Computed values

Formula & Space group & System & Functional & Result \\
\hline
GeHf$_{2}$ & I4/mcm, no. 140 & biaxially strained by -3% in the (001) plane & DFT (r2SCAN) & average volume per atom 18.4 Å³ per atom \\
Al$_{2}$O$_{11}$Sn$_{4}$ & P-1, no. 2 & - & HSE06+D3(BJ) & computed lowest direct band-gap energy E$_{dir}$ 4.216 eV; G$_{H}$ 73.03 GPa; Young's modulus (Voigt–Reuss–Hill average) 190.6 GPa; VRH Poisson's ratio 0.305 \\